Simulation summary

Crystal; Symmetry; Method; Result
tetragonal Ir2LaSb2; No. 129; r2SCAN; elastic constant (C66) 27.9 GPa
monoclinic In2Bi5O12; No. 12; r2SCAN; "elastic constant (C44) 21.2 GPa; elastic constant (C25) -0.7 GPa"
AlSi2Te6; C2/c; r2SCAN+rVV10; elastic constant (C46) -0.3 GPa
tetragonal InAu5Mg4; No. 123; r2SCAN; elastic constant (C44) 11.0 GPa